Calculated properties

MoRu [P21/m] by SCAN => calculated E<sub>g</sub> 0.0 eV; vs expt.: Mo0.5Ru0.5 (alloy): band gap 0 eV (a metal, no gap)
Hf-In-Zn compound HfIn<sub>2</sub>Zn [I-4m2] by r2SCAN+SOC => calculated E<sub>g</sub> 0.0 eV
Ag<sub>2</sub>HgSnSTe<sub>3</sub> [Cm] by PET-OMAD-S (machine-learned potential) => lowest zone-center optical phonon frequency (negative if imaginary) 13.95 cm⁻¹
Hf-Ti-Mo-Zn compound HfTiMoZn [F-43m] by hybrid DFT (HSE06) => volume per atom 17 Å^3/atom